Computed values

A surface Zr atom (bonded to 6 O, and to F of the adsorbate; 0.9 Å below the adsorbate-free surface's top heavy atom; one of 2 alike) beside intact adsorbed octafluorocyclobutane on clean m-ZrO₂(1̄11) (adsorbed at an areal density of 0.75/nm²) was studied in r2SCAN ΔSCF on r2SCAN+rVV10 geometries (remark: its lab check passed, but had no case like this; less sure for a transition metal in a compound), where its Zr 3d5/2 binding energy shift relative to the substrate peak equals -0.04 eV, its Zr 3d5/2 BE shift from the substrate line (initial-state part only) equals -0.17 eV and its final-state component of the Zr 3d5/2 CLS (referenced to the substrate line) equals 0.13 eV.